Crystal; Symmetry; Case; Functional; Work function [eV]
ZrTiInN; P-3m1, No. 164; (01-11) slab; r2SCAN meta-GGA; 3.89
La2Zn3Ga5; Ibam; (120) surface; r2SCAN meta-GGA; 3.83
Ta2Cr3Si; Cmcm; (130) surface, no spin; r2SCAN meta-GGA; 4.18
In3Te; Imma, No. 74; (001) slab; RPBE; 3.67
tetragonal V5Si3; -; (211) slab; r2SCAN meta-GGA; 4.50
HgBiP; P3m1, No. 156; (11-20) slab; r2SCAN+rVV10; 4.23
BaPd3Zn2; P6/mmm, No. 191; (30-31) slab; r2SCAN meta-GGA; 3.38
Zr2Ti3Os; R-3m; (02-21) surface; r2SCAN meta-GGA; 3.79
MoB3; R-3m, No. 166; (10-14) slab; DFT (PBEsol); 4.91
La4Ge3Sb; Cmmm; (111) surface; r2SCAN meta-GGA; 2.75
La3IrSn; Pnma, No. 62; (103) slab; r2SCAN meta-GGA; 2.56
RuMo17N36; Cm, No. 8; (010) slab; r2SCAN meta-GGA; 4.43
Ti3C2N; Immm, No. 71; (010) slab; r2SCAN meta-GGA; 3.69
La5Si3; P63/mcm; (10-11) surface; r2SCAN+rVV10; 2.88
V5InC2; Immm; (013) surface; r2SCAN meta-GGA; 3.88
NbIr; Pmma, No. 51; (111) slab; r2SCAN meta-GGA; 4.25
TiGe; Pnma; (001) surface; r2SCAN meta-GGA; 4.12
W6Mo; R-3; (11-20) surface; r2SCAN meta-GGA; 4.37
Zr2AlC MAX phase; P63/mmc; (10-10) surface; r2SCAN meta-GGA; 3.39
Hf4N; Pm-3m, No. 221; (111) slab; r2SCAN meta-GGA; 4.33
AgCu2AsSe4; I-42m, No. 121; (102) slab; r2SCAN+rVV10; 5.54
Zr4RuPd; P4/mmm, No. 123; (110) slab; r2SCAN meta-GGA; 3.85
Cu8AlSi2; P-3m1, No. 164; (01-13) slab; r2SCAN meta-GGA; 4.81
Pu2Al3Si4; Cmce, No. 64; (021) slab; r2SCAN meta-GGA; 3.65
ZrTi2Ni9; R-3m, No. 166; (02-21) slab, no spin; r2SCAN meta-GGA; 4.50
Ti4AlGe7; I-4m2; (116) surface; DFT (PBEsol); 4.41
Zr2Cu2Si3; P4/nmm; (113) surface; r2SCAN meta-GGA; 4.41
CrPd8; I4/mmm, No. 139; (100) slab; r2SCAN meta-GGA; 4.74
Hf2Ni3Si; P6_3/mmc, No. 194; (10-12) slab, no spin; r2SCAN meta-GGA; 3.47
Mo3P; I-42m, No. 121; (110) slab; r2SCAN meta-GGA; 4.06
Nb2ReMn3; P63/mmc; (10-12) surface; r2SCAN meta-GGA; 3.98
ScHfOs2; Fm-3m, No. 225; (311) slab; r2SCAN meta-GGA; 3.53